{"formula": "a-InGaZnO (In:Ga:Zn = 2:1:1)", "case": "O atom (bonded to 1 In, 1 Ga and 1 Zn at 1.82 to 2.08 Å) (the lower in coupling of 2 such), sample 2, generated by quenching, no defect introduced", "xc": "HSE06 on r2SCAN geometries", "remark": "such values missed their lab check; a learned potential made the glass; the sign means little, as η is near 1", "nuclear quadrupole coupling constant C_Q of ¹⁷O [MHz]": -5.37}
{"formula": "a-InGaZnO (In:Ga:Zn = 2:2:1)", "case": "O atom (bonded to 1 In and 2 Ga; 3.54 Å from the defect) at interstitial H (charge -1; as a hydroxyl; nearest metals Ga at 2.4 Å, In at 2.4 Å, Zn at 2.5 Å, Zn at 2.7 Å and In at 3.1 Å)", "xc": "HSE06 on r2SCAN geometries", "remark": "such values missed their lab check; a learned potential made the glass; metals trap two of the electrons, and in HSE06 such forms are almost never as stable as charge +1; includes a lasting rearrangement of the glass", "nuclear quadrupole coupling constant C_Q of ¹⁷O [MHz]": 5.67}
{"formula": "amorphous phase of InGaZnO4 (270 K/ps quench)", "case": "O atom (bonded to 1 In, 2 Ga and 1 Zn at 1.87 to 2.22 Å), sample 5, generated by quenching, no defect introduced", "xc": "r2SCAN", "remark": "such values missed their lab check; a learned potential made the glass", "nuclear quadrupole coupling constant C_Q of ¹⁷O [MHz]": 4.02, "quadrupole asymmetry parameter η": 0.79}
{"formula": "amorphous In-Ga-Zn oxide (In:Ga:Zn = 3:1:1)", "case": "O atom (bonded to 3 In and 1 Zn; 1.63 Å from the defect) at interstitial H (charge +1; as a hydroxyl; nearest metals In at 2.4 Å, In at 2.8 Å, Zn at 2.8 Å, In at 2.8 Å and In at 2.9 Å)", "xc": "r2SCAN", "remark": "such values missed their lab check; a learned potential made the glass; the sign means little, as η is near 1", "nuclear quadrupole coupling constant C_Q of ¹⁷O [MHz]": -3.09, "quadrupole asymmetry parameter η": 0.94}
{"formula": "a-InGaZnO (In:Ga:Zn = 1:4:1)", "case": "O atom (bonded to 1 In and 2 Ga; 2.62 Å from the defect) at an O vacancy (charge +2; the missing O was bonded to 1 In and 2 Ga; nearest metals Ga at 2.1 Å, Ga at 2.3 Å, Ga at 2.5 Å, In at 2.9 Å and Ga at 2.9 Å)", "xc": "r2SCAN", "remark": "such values missed their lab check; a learned potential made the glass", "nuclear quadrupole coupling constant C_Q of ¹⁷O [MHz]": 4.94, "quadrupole asymmetry parameter η": 0.57}
{"formula": "a-InGaZnO (In:Ga:Zn = 3:2:1)", "case": "O atom (bonded to 2 In, 1 Ga and 1 Zn; 3.33 Å from the defect) at an O vacancy (charge +2; the missing O was bonded to 2 In and 1 Ga; nearest metals In at 2.2 Å, Ga at 2.3 Å, In at 2.6 Å, In at 3.0 Å and Ga at 3.4 Å)", "xc": "HSE06 on r2SCAN geometries", "remark": "such values missed their lab check; a learned potential made the glass", "nuclear quadrupole coupling constant C_Q of ¹⁷O [MHz]": 2.11}
{"formula": "a-InGaZnO (In:Ga:Zn = 4:1:1)", "case": "O atom (bonded to 2 In, 1 Ga and 1 Zn; 2.78 Å from the defect) at an O vacancy holding one H (charge -1; as H on metal; the missing O was bonded to 2 In and 2 Ga; nearest metals Ga at 1.8 Å, Ga at 2.2 Å, In at 2.3 Å, In at 2.3 Å and Ga at 3.4 Å)", "xc": "HSE06 on r2SCAN geometries", "remark": "such values missed their lab check; a learned potential made the glass; the structure isn't a minimum in HSE06; it may ionize in a larger cell; metals trap two of the electrons, and in HSE06 such forms are almost never as stable as charge +1", "nuclear quadrupole coupling constant C_Q of ¹⁷O [MHz]": -1.82}
{"formula": "a-GaZnO (Ga:Zn = 5:1)", "case": "O atom (bonded to 3 Ga at 1.84 to 2.03 Å), sample 1, generated by quenching, no defect introduced", "xc": "r2SCAN with semicore states", "remark": "such values missed their lab check; a learned potential made the glass", "nuclear quadrupole coupling constant C_Q of ¹⁷O [MHz]": 5.34}
{"formula": "a-InGaO (In:Ga = 3:1)", "case": "O atom (bonded to 1 In and 3 Ga; to 3 Ga without the defect; 4.00 Å from the defect) at interstitial H (charge -1; as H on metal; nearest metals In at 1.7 Å, Ga at 2.3 Å, In at 3.0 Å, Ga at 3.2 Å and Ga at 3.2 Å)", "xc": "LAK on r2SCAN geometries", "remark": "such values missed their lab check; a learned potential made the glass; the structure isn't a minimum in HSE06; usually not the lowest form at this charge; includes a lasting rearrangement of the glass", "nuclear quadrupole coupling constant C_Q of ¹⁷O [MHz]": 1.77}
{"formula": "a-InZnO (In:Zn = 2:1)", "case": "O atom (bonded to 4 In; 2.58 Å from the defect) at an O vacancy (charge +2; the missing O was bonded to 3 In; nearest metals In at 2.2 Å, In at 2.4 Å, In at 2.6 Å, In at 3.2 Å and Zn at 3.3 Å)", "xc": "HSE06 on r2SCAN geometries", "remark": "such values missed their lab check; a learned potential made the glass; the sign means little, as η is near 1", "nuclear quadrupole coupling constant C_Q of ¹⁷O [MHz]": 2.88}
{"formula": "a-InGaZnO (In:Ga:Zn = 1:3:2)", "case": "O atom (bonded to 2 Ga and 1 Zn; 2.84 Å from the defect) at an O vacancy holding one H (charge -1; as H on metal; the missing O was bonded to 3 Ga; nearest metals Ga at 1.6 Å, Ga at 1.8 Å, Ga at 2.1 Å, Ga at 3.4 Å and Ga at 3.6 Å)", "xc": "LAK on r2SCAN geometries", "remark": "such values missed their lab check; a learned potential made the glass; metals trap two of the electrons, and in HSE06 such forms are almost never as stable as charge +1", "nuclear quadrupole coupling constant C_Q of ¹⁷O [MHz]": 4.48}
{"formula": "a-InGaZnO (In:Ga:Zn = 1:1:2)", "case": "O atom (bonded to 1 In, 1 Ga and 1 Zn; 3.00 Å from the defect) at an O vacancy holding one H (charge +1; as H on metal; the missing O was bonded to 2 Ga and 1 Zn; nearest metals Ga at 1.7 Å, Ga at 1.9 Å, Zn at 2.0 Å, In at 3.2 Å and Zn at 3.4 Å)", "xc": "LAK on r2SCAN geometries", "remark": "such values missed their lab check; a learned potential made the glass", "nuclear quadrupole coupling constant C_Q of ¹⁷O [MHz]": 4.84}